Task: estimate the DFT (LDA) result for cubic InIr2Sc (Fm-3m).
Answer: bulk modulus B_0 211 GPa

Q: What does PET-OMat-S (machine-learned potential) give for orthorhombic ZrPSe (Immm)?
A: The bulk modulus B_0 is 100 GPa.

Q: What does DFT-PBEsol give for orthorhombic Pt5Fe (Cmmm)?
A: The bulk modulus B_0 is 268 GPa.

Task: estimate the DFT-PBEsol result for monoclinic Al4GaInP2Sb4 (Cm).
Answer: bulk modulus B_0 59 GPa

Task: estimate the DFT-PBEsol result for SrCa3S4 (P4/mmm).
Answer: bulk modulus B_0 59 GPa

Q: What does PET-OMat-S (machine-learned potential) give for rhombohedral SnPt2Ti2Si (R3m)?
A: The bulk modulus B_0 is 147 GPa.

Task: estimate the DFT-PBEsol result for orthorhombic AlHfNb (Imma).
Answer: bulk modulus B_0 131 GPa

Q: What does PET-OMAD-S (machine-learned potential) give for monoclinic PtSrAs2 (P2/m)?
A: The bulk modulus B_0 is 62 GPa.

Task: estimate the DFT-PBEsol result for hexagonal MnCN2 (P-6m2).
Answer: bulk modulus B_0 100 GPa

Experiment gives GaN (hexagonal, P63mc) a bulk modulus of 210 GPa (Voigt average of measured single-crystal stiffnesses).
Task: estimate the DFT-PBEsol result for hexagonal GaN (P6_3/mmc).
Answer: bulk modulus B_0 220 GPa

Task: estimate the DFT-PBEsol result for CoPt2NiSi2 (R3m).
Answer: bulk modulus B_0 209 GPa

Q: What does DFT-PBEsol give for monoclinic InRb2CsBr2Cl2 (P2/m)?
A: The bulk modulus B_0 is 16 GPa.

Q: What does SevenNet-l3i5 (machine-learned potential) give for hexagonal AuLuO2 (P6_3/mmc)?
A: The bulk modulus B_0 is 121 GPa.

Q: What does PET-OMat-S (machine-learned potential) give for orthorhombic GaAlSc (Cmcm)?
A: The bulk modulus B_0 is 80 GPa.

Task: estimate the PET-OMat-S (machine-learned potential) result for tetragonal ordered K0.5Na1.5S (P-4m2).
Answer: bulk modulus B_0 24 GPa

Q: What does DFT-PBEsol give for PdAl2 (Fm-3m)?
A: The bulk modulus B_0 is 119 GPa.

Q: What does DFT-PBEsol give for tetragonal ordered Ta0.25Nb0.75Pd (I4/mmm)?
A: The bulk modulus B_0 is 218 GPa.

Q: What does DFT-PBEsol give for In4AuSb2As3 (Imm2)?
A: The bulk modulus B_0 is 53 GPa.

Task: estimate the DFT-PBEsol result for CaAl2As2 (R-3m).
Answer: bulk modulus B_0 62 GPa

Task: estimate the DFT-PBEsol result for rhombohedral ScAsS3 (R3c).
Answer: bulk modulus B_0 24 GPa

Q: What does DFT-PBEsol give for tetragonal ordered Al0.5In0.5N (P-4m2)?
A: The bulk modulus B_0 is 166 GPa.

Q: What does r²SCAN+rVV10 give for trigonal HfWSe3Te (P3m1)?
A: The bulk modulus B_0 is 40 GPa.

Q: What does DFT-PBEsol give for TaNb2VN4 (P3m1)?
A: The bulk modulus B_0 is 343 GPa.

Q: What does hybrid DFT (HSE06) give for NiAl4Ga (P4/mmm)?
A: The bulk modulus B_0 is 94 GPa.